DFT results

formula	symmetry	functional	mean distance from the Ag site to its 20 nearest neighbours [Å]
AgAl2Zn4	C2/m	DFT (PBEsol)	3.226